WSi2 in I4/mmm, N trapped at a vacancy of W, N next to 4 Si by r2SCAN -> d_min(N-Si) 1.73 Å, off-center displacement of N from the vacancy at the nearest ideal W site 1.23 Å